Cd$_3$Br$_4$Cl$_2$ (space group P$\bar{1}$, No. 2), (100) biaxial strain, ε = -2.4% by rev-vdW-DF2 → energy relative to the unstrained structure 6.970 meV/atom, average of the two in-plane principal stresses (tension taken as positive) -1.543 GPa
SnZnO$_2$, two-dimensional (2D) nanosheet by PBEsol+D3(BJ) → calculated band gap 1.01 eV
GeHf$_3$O$_8$ (space group Pmmm, No. 47) by DFT (PBE) → average electron effective mass 0.33 m0
HfTiSn$_3$S$_5$Se$_5$ (space group P3m1, No. 156), (0001) biaxial strain, ε = -0.75% by PBE+D3(BJ) → cell volume per atom 22.8 Å³ per atom